Computed values

Crystal; Symmetry; Case; Theory; Remark; Result
NbCuAl2; P4/mmm; Co substituting for Cu, 1 in 8; HISS; -; "DOS within ~0.4 eV of E_F 0.200 states/eV per atom; spin polarization near E_F -11.69 %; total magnetic moment per cell 2.966 μB; maximum atom-resolved spin moment 2.346 μB"
tetragonal Ag₁₂AlSn₃; P4/mmm, #123; substitutional Au impurity at the Ag site (AuAg) (site 1 of 5), 8.33% Au; v2-sregTM; doubtful; DOS within ~0.4 eV of E_F 0.281 states/eV per atom
orthorhombic LaAuAl; Imm2, #44; neutral La vacancy (VLa) (12-fold site), 24-atom cell; DFT-r2SCAN; -; DOS within ~0.4 eV of E_F 0.586 states/eV per atom
orthorhombic CaCu₂O₃; Pmmn, #59; -; DFT-PBEsol; -; DOS within ~0.4 eV of E_F 0.281 states/eV per atom
monoclinic Ti₂CrN₃; C2/m, #12; substitutional Bi impurity at the Ti site (BiTi) (site 2 of 3), 8.33% Bi; DFT-PBEsol; -; "DOS within ~0.4 eV of E_F 0.385 states/eV per atom; spin polarization near E_F -23.78 %; total magnetic moment per cell 9.103 μB; maximum atom-resolved spin moment 1.799 μB"
tetragonal Ti₈GaC₄; I4/m, #87; substitutional Zr impurity at the Ti site (ZrTi) (site 2 of 2), 4.17% Zr; DFT-r2SCAN; -; DOS within ~0.4 eV of E_F 0.557 states/eV per atom
hexagonal SrZnSn; P6₃/mmc, #194; substitutional Mg impurity at the Zn site (MgZn), 1 in 8; r2SCAN+D3(BJ)-ATM; -; DOS within ~0.4 eV of E_F 0.229 states/eV per atom
mcbirneyite (Cu₃V₂O₈); -; substitutional Sb impurity at the vanadium site (Sb_V), 1 in 4; DFT-PBEsol; doubtful: the moment doesn't fit the electron count, so bands are partly filled on this k-mesh; "DOS within ~0.4 eV of E_F 0.262 states/eV per atom; spin polarization near E_F -24.04 %; total magnetic moment per cell 3.814 μB; maximum atom-resolved spin moment 0.586 μB"